{"formula": "2H-MoSe2", "sg": "P63/mmc", "case": "wavelength: 1550", "xc": "HSE06", "HSE06 refractive index at 1550 nm": 3.54, "HSE06 birefringence at 1550 nm": 0.825}